With MS1, we obtain for LaNaSe4Sr2 in P2/m, monoclinic an atomic volume of 29.9 Å3/atom.
Calculations on zincblende GeSn (+3% biaxial strain in the (001) plane) with LDA yield an atomic volume of 28.6 Å3/atom.